DFT results

## L12 TiPd<sub>3</sub>
optPBE-vdW results
softest optical mode frequency at q = 0 (negative if unstable): 129.9 cm⁻¹

## FeSi (iron monosilicide) [Pm-3m], ε<sub>biax</sub> = +3% in the (001) plane
LDA results
mean atomic volume: 10 Å³/atom

## CoPd<sub>2</sub>Ni<sub>3</sub>As<sub>3</sub> [Amm2]
PET-OMat-S (machine-learned potential) results
polycrystalline shear wave velocity: 1.991 km s⁻¹
Debye temperature from elastic constants: 281.8 K

## PdCuIn<sub>2</sub> [P4/mmm]
r2SCAN results
ρλ figure of merit for basal-plane transport: 11.58 10⁻¹⁶ Ω m²
(ρλ)_c: 11.18 10⁻¹⁶ Ω m²